Calculated properties

| Crystal | Space group | Case | Theory | Effective mass of electrons [m₀] |
|---|---|---|---|---|
| Rb2Ag2ZrSe4 | C222 | - | PBEsol | 0.32 |
| triclinic C16H22N2O4S | #1 | under 2 GPa | r2SCAN+D3(BJ) | 0.94 |
| monoclinic C4H3OsO4P | #9 | - | r2SCAN+D3(BJ) | 3.52 |
| rhombohedral NaLi2Rh3Se6 | #148 | lattice parameters set to NaLi2Rh3S6 values | PBEsol | 0.47 |